At the r²SCAN level, SnCaSSe in Pmm2 shows a V/N of 25.8 Å3/atom.
At the GGA-PBEsol level, Pt₂IrV₃ in C2/m shows a mean density of states in a window of roughly ±0.2 eV centred on E_F of 0.736 states/eV per atom, a shear modulus (VRH average) of 154.9 GPa, a Young's modulus (Voigt–Reuss–Hill average) of 392.8 GPa, a polycrystalline Poisson's ratio ν (Hill average) of 0.268, a longitudinal sound velocity v_l (polycrystalline) of 5.723 km/s and a polycrystalline transverse sound velocity of 3.224 km/s.